Calculated properties

| Formula | Space group | Theory | Remark | Result |
|---|---|---|---|---|
| rhombohedral Rb3Tl3SnO8 | R-3m | r2SCAN shifted to the HSE06 gap | - | calculated absorption onset relative to the band gap 0.71 eV; direct-transition absorption onset at α = 10 × 10⁴ cm⁻¹ 3.62 eV; direct optical absorption coefficient α at λ = 589 nm 0.00 per μm; ideal solar cell efficiency for a 0.5 μm thick absorber with direct absorption only 5.4 % |
| triclinic Ca4ZrN4 | P-1 | DFT-r2SCAN | - | average net Bader charge per Ca atom 1.43 e; average net Bader charge per Zr atom 2.10 e; average net Bader charge per N atom -1.96 e |
| cubic MgHfCoRh | F-43m | DFT-r2SCAN | - | volume-specific absorption cross-section σ_abs/V of a small sphere in H₂O (400–700 nm) 16 μm²/μm³; volume-specific absorption cross-section σ_abs/V of a small sphere in H₂O (700–1350 nm) 6.0 μm²/μm³ |
| orthorhombic Y2RhIrGa4 | Amm2 | DFT-r2SCAN | - | cell volume per atom 18.2 Å³/atom |
| tetragonal RaLa2Cr2O7 | I4/mmm | r2SCAN+U | - | hull distance 0.0 meV atom⁻¹; volumetric mass density 7.45 g/cc; DFT+SOC formation energy -3.110 eV per atom |
| YNiPt | Imma | DFT-r2SCAN | metallic, and in good metals electrons carry most of the heat | PBEsol Wiedemann-Franz electronic thermal conductivity κ_el at 300 K 30 W/mK; bulk-to-shear modulus ratio 2.33; v_l 4.66 km/s; shear sound velocity 2.43 km/s; v_m 2.72 km/s; Debye characteristic temperature 316 K; glass limit of κ_lat 0.81 W/mK |
| monoclinic Rb2CdZn2O4 | C2/m | DFT-r2SCAN | - | electron density-of-states effective mass 0.34 m_e; N_c at 300 K 5e+18 cm^-3; E_CB2 − E_CB1 2.78 eV; hole effective mass 2.1 m_e; valence band DOS mass 6.2 m_e; 300 K effective density of valence-band states N_V 3.9e+20 cm^-3 |
| tetragonal Bi2PtO4 | P4/ncc | DFT-r2SCAN | - | ε_1 at 633 nm 6.7; imaginary permittivity ε″ at 633 nm 1.1 |
| tetragonal ordered Mg0.5Zn0.5Se | P-4m2 | DFT-HSE06 | - | calculated VBM–CBM gap 2.94 eV |
| trigonal GdYCu2O4 | P-3m1 | DFT-HSE06 | - | calculated minimum direct band gap 4.04 eV |
| tetragonal YCu2Sb2O4S2 | I4/mmm | r2SCAN+rVV10 | - | principal component of the electric field gradient at the yttrium site -4.73 ×10²¹ V/m²; η of the EFG at Y 0.00; principal component of the electric field gradient at the copper site 2.78 ×10²¹ V/m²; η of the EFG at Cu 0.00; magnitude of C_Q(Cu) 14.8 MHz; frequency of the uppermost Cu NQR line 7.40 MHz |
| tetragonal SrRh2F11 | I4/mcm | r2SCAN + SOC | - | MAE/V 5.10 MJ/m³; MAE 3.4 meV per magnetic atom; net spin magnetization 0.16 T |